Calculated properties

[GLLB-SC] orthorhombic SiNF [Pca21, no. 29]: calculated GLLB-SC band gap = 8.87 eV